First-principles data

Compound  Symmetry  Case  Theory  Remark  Result
a-In-Ga-O (cation ratio In:Ga = 1:1)  -  O atom (bonded to 3 In and 1 Ga at 1.93 to 2.33 Å), defect-free, quenched sample 7  HSE06 on r2SCAN geometries  such values missed their lab check; a learned potential made the glass  oxygen-17 quadrupolar coupling C_Q 2.95 MHz
Ca,Nb-codoped polar orthorhombic HfO2 (Pca2₁) with 6.25% Ca and 12.5% Nb on the cation sites  -  stress-free, one quasi-random Hf26Nb4Ca2O64 cell, uniform polarization reversal with the polar and spacer layers swapping roles  GGA-PBEsol  not checked against measurements  ΔE(reversed − initial), same dopant site occupancy 4.5 meV per formula unit; half of the polarisation reversal 2P_s along the c-axis 53.4 μC/cm²
theta-alumina  -  interstitial sulfur atom, in the lowest form on its migration path  HSE  not checked against measurements  relaxation volume in charge state 0 16.0 Å^3
wurtzite aluminum nitride  -  aluminum-site germanium neighboring aluminum-site calcium, in its lowest form at each charge  HSE  the pair may not be bound; not checked against measurements  (2−/0) thermodynamic transition level above the valence band edge 5.09 eV; pressure coefficient of the energy separation from the VBM up to the (0/-2) level 29 meV/GPa; d[E_C − ε(0/-2)]/dP 15 meV/GPa
tungsten disulfide  -  struck W lattice atom, 2H polytype, bonded to 6 S, 150-atom cell at 0 K, at r2SCAN+rVV10's lattice, kicked about 3° off [10-10], 65° from pointing at a bonded neighbour, on a line that passes 1.4 Å from the W atom 2.8 Å ahead  r2SCAN molecular dynamics  -  largest single-atom E_kin excluding the struck atom, following a recoil of 88.7 eV 19.0 eV; largest single-atom E_kin excluding the struck atom, following a recoil of 106 eV 31.2 eV
amorphous multicomponent oxide with In, Ga and Zn cations in a mole ratio of 1:3:6  -  O atom (bonded to 1 In and 3 Zn; 3.47 Å from the defect) at an O vacancy (charge +2; the missing O was bonded to 1 Ga and 3 Zn; nearest metals Zn at 2.3 Å, Zn at 2.5 Å, Zn at 2.6 Å, Ga at 2.8 Å and Zn at 3.2 Å)  r²SCAN  such values missed their lab check; a learned potential made the glass; includes a lasting rearrangement of the glass  oxygen-17 quadrupolar coupling C_Q 2.44 MHz; quadrupolar asymmetry parameter η_Q 0.35
InGaZnO4  P2/m  N on O's site next to Zn on Ga's site, with its cations ordered, on the O site with 1 Ga + 3 In neighbours at a mean 2.15 Å, net spin 1 μB at charge +3 and 2 μB at charge +2, in a metastable form at charge +2  HSE  it has rearranged away from the named sites; an unsure charge correction  (2+/3+) thermodynamic transition level above the valence band edge 2.81 eV; (2+/3+) thermodynamic transition level below the conduction band edge 0.20 eV
N2H4 adsorbed on Ru(0001) with a precoverage of 2.9 PF3 nm⁻²  -  1.02 nm² cell  RPBE//rev-vdW-DF2  the same calculation in rev-vdW-DF2 missed its lab check on clean surfaces  E_ads (negative if bound) -0.99 eV; adsorption energy relative to that on the clean surface (positive = destabilized) -0.21 eV
pristine RuO2(110)  -  ordered monolayer of the amine C6H7N (R-NH2 → RNH2*, R = phenyl), 3.4 molecules per nm², 2 per cell  rev-vdW-DF2  not checked against measurements; r2SCAN+rVV10's magnetism here may be an artefact; without spin, though the layer may be magnetic  monolayer formation energy per molecule from the uncoated substrate and the vapor (negative values favorable) -2.06 eV; energy change per unit area on reaction of the gas with the uncoated surface (negative if energy is released) -7.0 eV/nm²
amorphous In-Ga oxide (In:Ga = 1:5)  -  O atom (bonded to 3 Ga; 2.97 Å from the defect) at an O vacancy holding one H (charge +1; as H on metal; the missing O was bonded to 4 Ga; nearest metals Ga at 1.9 Å, Ga at 2.2 Å, Ga at 2.3 Å, Ga at 2.5 Å and Ga at 3.3 Å)  HSE06 on r2SCAN geometries  such values missed their lab check; a learned potential made the glass  oxygen-17 quadrupolar coupling C_Q 5.29 MHz
a-In-Ga-O (cation ratio In:Ga = 1:2)  -  H atom (of a hydroxyl; nearest O at 0.971 and 2.31 Å; its O has Ga at 1.92 Å (which has 5 O), In at 2.10 Å (5 O)) at interstitial H (charge +1; as a hydroxyl; nearest metals Ga at 2.4 Å, In at 2.6 Å, Ga at 3.1 Å, Ga at 3.2 Å and In at 3.2 Å)  HSE06 on r2SCAN geometries  such values missed their lab check, which had only other elements; a learned potential made the glass; includes a lasting rearrangement of the glass  ²H quadrupole coupling constant C_Q 0.278 MHz; quadrupolar asymmetry parameter η_Q 0.11
cubic yttrium oxide  Ia-3  yttrium-site vanadium, charge -1, spin 3/2, on the Y site with 6 O at a mean 2.28 Å, about S6 symmetry, nucleus: V with 6 O at 2.27 Å, part of the defect and with the most spin  DD-PBE0 on HSE06 geometries  transition-metal guests' couplings missed their lab check; the orbital term is left out, and may be large  ⁵¹V isotropic HFCC -131 MHz; dipolar ⁵¹V hyperfine coupling T (A∥ = a_iso + 2T) 6.55 MHz
oxygen vacancy in 1:1:1 amorphous In-Ga-Sn oxide (In:Ga:Sn cation ratio)  -  mean over sites  HSE  a learned potential made the glass; not checked against measurements  minimum single-hop barrier for vacancy migration, q = +2 0.79 eV
rhombohedral BaTiO3  R3m  Mn on Ba's site  r²SCAN  -  number of unpaired electrons in the +4 charge state 1; number of unpaired electrons in the +1 charge state 4; local magnetic moment on the Mn atom in charge state +4, within its PAW sphere 1.26 μ_B; local magnetic moment on the Mn atom in charge state +1, within its PAW sphere 3.65 μ_B
Si-Si bond cleavage in the anion Si(OH)3-SiH2BH3⁻ by OH⁻ in aqueous solution (B-doped Si cluster model)  -  3 further explicit waters, etchant at 1 mol/L, associative path  ωB97M-V/SMD//B3LYP-D4  this method missed its lab check; continuum solvation is poor at so high a charge  electronic energy of the entrance-channel complex relative to the separated-reactant asymptote -75.9 kJ mol⁻¹; electronic energy of the Si–O bond-forming first transition state with respect to the separated reactants -28.1 kJ mol⁻¹; E_elec rel. to isolated reactants (INT, adduct) -49.5 kJ mol⁻¹; ΔE(TS2) relative to separated reactants, Si-Si bond cleavage with H transfer -0.1 kJ mol⁻¹; electronic energy of the exit-channel complex relative to the separated-reactant asymptote -189.9 kJ mol⁻¹
elementary step CH3C(CH2)NCHCHNC(CH3)CH3* + * → CH3C(CH3)NCHCHN* + CH3CCH2* on Al-terminated NiAl(100)  -  -  rev-vdW-DF2  the barrier may be too low, as DFT didn't follow the whole path  r(C···N) of the scissile bond in the transition structure 2.50 Å; modulus of the imaginary harmonic frequency of the transition structure on a rigid slab 167 1/cm; net adsorbate charge at the transition state from Bader analysis -3.93 e; ZPE correction to the forward barrier -0.10 eV
bare C54-TiSi2(001)  -  surface Si atom (bonded to 2 Si and 4 Ti, and to Si of the adsorbate; 0.1 Å above the adsorbate-free surface's top heavy atom; one of 2 alike) beside intact adsorbed SiF2, coverage 0.64 per nm²  PBEsol ΔSCF on r2SCAN+rVV10 geometries  its lab check passed, but had no case like this; the thin slab distorts; the surface is metastable, as it has a lower form; a bond of the surface opens  binding energy of the Si 2p3/2 photoemission line (zero at the Fermi level, calibrated using one measured line) 99.23 eV; ΔBE(Si 2p3/2) vs. the substrate peak 0.07 eV
Ti-O cleavage by aqueous HO2⁻ (O-O bond preserved) in a Ti(OH)3-OTi(OH)3 cluster representing TiO2  -  3 further explicit waters, etchant at 1 mol/L, a path on which the metal first binds the new group  r2SCAN-D4/SMD//B3LYP-D4  this method missed its lab check; includes the metal's uptake of water; the metal may hold too few waters; forms with a further bridge, which can be much lower, were left out  free energy of the Ti–O bond-breaking transition state TS4 relative to the isolated reactants at 25 °C -45.7 kJ mol⁻¹
monoclinic gallium oxide  -  gallium-site iron neighboring oxygen-site carbon, charge +1, spin 2, on the Ga site with 6 O at a mean 2.00 Å and the O site with 3 Ga at a mean 1.87 Å, about Cs symmetry, nucleus: O with 3 Ga at 1.83 to 2.08 Å and 1 Fe at 2.10 Å, 2.1 Å from the atom with the most spin, mean of 2 alike  DD-PBE0 on HSE06 geometries  may be spin-contaminated  isotropic hyperfine parameter a for ¹⁷O -10.2 MHz; axial component of the ¹⁷O hyperfine tensor, (A∥ − A_iso)/2 -2.31 MHz; ¹⁷O quadrupole coupling constant -2.60 MHz; spin-up minus spin-down electron count in the atom's Voronoi cell 0.043 electrons
amorphous multicomponent oxide with In, Ga and Zn cations in a mole ratio of 2:3:1  -  Ga atom (bonded to 4 O; 2.87 Å from the defect) at an O vacancy with one H 2.6 Å away (charge -1; as H on metal; the missing O was bonded to 3 In; the metals nearest to the vacant site are In at 1.5 Å, In at 2.0 Å, In at 2.3 Å, Ga at 3.1 Å and Zn at 3.2 Å)  HSE06 on r2SCAN geometries  such values missed their lab check; a learned potential made the glass; metals trap two of the electrons, and in HSE06 such forms are almost never as stable as charge +1  ⁷¹Ga C_Q -16.1 MHz
wet-etch cleavage of the Si-C bond of SiF3-CF3 by F⁻ in water (cluster stand-in for an as-deposited or plasma-exposed low-k film)  -  3 further explicit waters, etchant at 1 mol/L, associative path  LC-ωPBE-D3(BJ)/SMD//B3LYP-D4  this method missed its lab check; no saddle was found, so a constrained structure stands in for it  free energy of the Si–F bond-forming transition state TS1 relative to the isolated reactants at 25 °C 33.4 kJ mol⁻¹
Zr(CH3O)(MeCp) adsorbed on Si-terminated ZrSi2(021) (axes c < a < b)  -  -  rev-vdW-DF2  -  Bader charge on the adsorbate (net) 0.50 e; work function change upon adsorption at one adsorbate per 0.92 nm² -1.12 eV; highest unscaled harmonic adsorbate frequency ω_max 3138 1/cm
wurtzite gallium nitride  -  nitrogen-site phosphorus neighboring gallium-site boron, charge +1, spin 1/2, about Cs symmetry, nucleus: Ga with 4 N at 1.95 to 2.09 Å, 3.1 Å from the atom with the most spin  PBEsol on HSE06 geometries  this charge is never the stable one; the isotropic part lacks core polarization  ⁶⁹Ga isotropic hyperfine coupling -16.8 MHz; axial hyperfine coupling constant b of ⁶⁹Ga (with A∥ = a + 2b) 1.85 MHz
a Si dangling bond (backed by three Si) with added S near the interface of SiO2 on Si0.75Ge0.25(001) strained to Si  -  0.8 Å into the Si0.75Ge0.25 from interface 2  r²SCAN  one site in one model; a lower structure may be missing; the passivant also bonds to other atoms; the defect moves or rebonds away from this site; its depth differs with its charge; the same calculation in HSE06 missed its lab check  trap energy E_T − E_V for the +1/-1 transition, with respect to the Si0.75Ge0.25 valence band 0.46 eV